Calculated properties

Al₂As₂InSb [P3m1], neutral Sb-site vacancy (next to 1 Al and 3 In), vs. pure elements, 48 atoms/cell
functional: r²SCAN
E_f: 1.03 eV